Formula	Space group	System	Functional	Remark	Result
RuTiCN	P3m1, trigonal	-	SevenNet-l3i5 (machine-learned potential)	-	softest optical mode frequency at q = 0 (negative if unstable) -60.38 cm-1
Ba2TiMnO6	P4/mmm	-	PET-OMat-S (machine-learned potential)	not the ground state	V/N 13 Å3/atom
Ta6AlSiC4	P-6m2, hexagonal	-	PET-OMat-S (machine-learned potential)	-	V/N 13 Å3/atom
Rb2CuSbCl6	P-3m1, trigonal	1.5 GPa	PBEsol	-	volumetric strain -6.708 %
AuAlH4	Cmmm, orthorhombic	-	rev-vdW-DF2	-	D_calc 5.673 g/cm^3; average nearest-neighbour interatomic distance 1.631 Å; unit-cell edge length a 5.419 Å; cell length b 7.378 Å; c 3.338 Å; average nearest-neighbor distance at the 2-coordinate Al site 1.599 Å
Nb2Ru3Co3	P-4m2, tetragonal	-	PBEsol	-	unit-cell edge length a 3.741 Å; c 7.408 Å; D_calc 10.66 g/cm^3; average nearest-neighbour interatomic distance 2.611 Å
Ge5C	P3m1, trigonal	-	MACE-MPA-0 (machine-learned potential)	-	V/N 19 Å3/atom
ordered HfSe1.5S0.5	-	2D sheet, uniaxially strained by +1.6% along a shortest lattice vector	PBEsol	-	ionisation energy 5.6 eV